| crystal | symmetry | case | functional | remark | result | expt. |
|---|---|---|---|---|---|---|
| ScPdSi | P-6m2 | - | r2SCAN+rVV10 | - | volume 16.4 A^3/atom | - |
| YPt5Al2 | I4/mmm | - | optB88-vdW | - | volume 16.2 A^3/atom | - |
| fcc copper | - | +2% uniaxial strain parallel to [110] | DFT (r2SCAN) | - | crystallographic density D_x 9.166 g/cm3; average nearest-neighbor distance ⟨d_NN⟩ 2.523 Å; shortest Cu nearest-neighbour distance 2.523 Å; largest Cu–ligand distance in the first coordination shell 2.580 Å; mean lateral strain ε_lat -0.692 % | unstrained Cu (Fm-3m): density 8960 kg/m³ (at STP) |
| ordered Mg₀.₂₅Zn₀.₇₅S₀.₅Se₀.₅ | No. 160 | +1% uniaxial strain parallel to [0001] | DFT (PBEsol) | - | calculated smallest direct gap 1.369 eV | - |
| As₄S₅ (tetraarsenic pentasulfide) | No. 11 | at a pressure of 1 GPa | r2SCAN+D3(BJ) | - | largest As–ligand distance in the first coordination shell 2.527 Å; (V − V_0)/V_0 -5.584 % | - |
| Zr₃MoIn₂C₂ | No. 156 | - | PET-MAD-S 1.6 (machine-learned potential) | without LO-TO splitting | highest phonon wavenumber at q = 0 (without LO–TO splitting) 578 cm⁻¹ | - |
| SrLa₂ZnO₅ | No. 140 | - | DFT (r2SCAN) | - | volume 14.8 A^3/atom | - |
| Ba₆ZrS₈ | No. 225 | - | DFT (r2SCAN) | - | formation energy per atom -2.33 eV atom⁻¹ | - |
| ordered In₂Se₂.₅S₀.₅ | No. 6 | - | DFT (PBEsol) | without LO-TO splitting | highest phonon wavenumber at q = 0 (without LO–TO splitting) 331 cm⁻¹ | - |
| TaNiSi | F-43m | -2% biaxial strain in the (001) plane | DFT (PBEsol) | - | ρλ perpendicular to the c-axis 8.851 10⁻¹⁶ Ω m²; (ρλ)_c 9.974 10⁻¹⁶ Ω m²; ΔE vs. the undeformed cell 11.48 meV per atom; mean in-plane stress (negative in compression) -6.401 GPa | - |
| LuInF₄ | No. 15 | - | DFT (PBEsol) | - | formation energy per atom -3.19 eV atom⁻¹ | - |
| NbRuIrCo | No. 47 | - | WC | - | near-Fermi-level density of states (DOS, window half-width ≈ 0.2 eV) 0.869 states/eV per atom; mean magnitude of the group velocity on the Fermi surface 4.009 10⁵ m/s | - |